{"formula": "BiBO3", "sg": "Ama2", "xc": "r²SCAN+rVV10", "ΔH_f [eV/atom]": -1.98}
{"formula": "Ta3Nb2Si2B", "sg": "Fmmm", "xc": "DFT (PBE)", "ΔH_f [eV/atom]": -0.65}
{"formula": "half-Heusler LiAlGe", "xc": "DFT (r2SCAN)", "ΔH_f [eV/atom]": -0.36}
{"formula": "CsFeTiO4", "sg": "P321", "xc": "r²SCAN+U", "ΔH_f [eV/atom]": -2.43}
{"formula": "ordered Na0.5Li0.5AlTe2", "sg": "Pc", "xc": "hybrid DFT (HSE06)", "ΔH_f [eV/atom]": -0.83}
{"formula": "CuAuBr4", "sg": "C2", "xc": "r²SCAN+D4", "ΔH_f [eV/atom]": -0.26}
{"formula": "KSbF6", "sg": "Fm-3m", "xc": "DFT (PBE)", "ΔH_f [eV/atom]": -2.55}
{"formula": "NaBa2TcO6", "sg": "Fm-3m", "xc": "DFT (r2SCAN)", "ΔH_f [eV/atom]": -2.36}